DFT results

Formula; Symmetry; System; Functional; H adsorption energy (HSE06) [eV]
ZrRh3B; Pm-3m; (100)-oriented surface; the study of adsorption in HSE06 (starting from r2SCAN's structures); -0.604